First-principles data

According to r2SCAN+rVV10, CsIn4Bi3 (space group P4/mmm) has a magnetic moment of 0.00 μB/atom. According to r²SCAN, SrMg2F6 (space group P-31m) has a magnetic moment of 0.00 μB/atom. At the HSE level, ThNCl (space group R-3m) shows a magnetic moment of 0.00 μB/atom. According to r2SCAN+rVV10, K2MnTe2 (space group Ibam) has a magnetic moment of 0.00 μB/atom.